Simulation summary

At the r2SCAN level, tetragonal AgO2Pd (space group I4122) shows a number of 4d electrons per silver atom in filled states of 9.4, an occupied Ag 4d band centre relative to the VBM of -3.94 eV, a number of 4d electrons per palladium atom in filled states of 8.5, an occupied Pd 4d band centre relative to the VBM of -2.54 eV, a number of 2p electrons per oxygen atom in filled states of 4.9 and an occupied O 2p band centre relative to the VBM of -4.55 eV.
At the r2SCAN+rVV10 level, trigonal F6Hg2Re (space group P-31m) shows a number of 5d electrons per mercury atom in filled states of 10, an occupied Hg 5d band center relative to the Fermi level of -6.17 eV, a number of 5d electrons per rhenium atom in filled states of 3.9, an occupied Re 5d band center relative to the Fermi level of -5.50 eV, a number of 2p electrons per fluorine atom in filled states of 5.5 and an occupied F 2p band center relative to the Fermi level of -5.36 eV.